DFT results

crystal & symmetry & case & theory & remark & ⁹¹Zr anisotropic hyperfine coupling constant b (A∥ = a + 2b) [MHz] \\
\hline
monoclinic zirconia & - & Ag incorporated on the Zr sublattice (Ag$_{\mathrm{Zr}}$), charge 0, spin 1/2, about C1 symmetry, nucleus: Zr with 7 O at 2.05 to 2.29 Å, 2.12 Å from the atom with the most spin & DD-PBE0 on HSE06 geometries & a lower, rearranged state exists; the isotropic part lacks core polarization & 0.60 \\
ordered Hf$_{0.5}$Zr$_{0.5}$O$_2$ & Pc & Cr incorporated on the Hf sublattice (Cr$_{\mathrm{Hf}}$), polar orthorhombic phase, Hf and Zr in alternate (001) planes, charge +1, spin 1/2, about C1 symmetry, nucleus: Zr with 7 O at 2.03 to 2.30 Å, 3.33 Å from the atom with the most spin & HSE06 & hardly checked against measurements for such a metal; may be spin-contaminated; the isotropic part lacks core polarization & -1.32 \\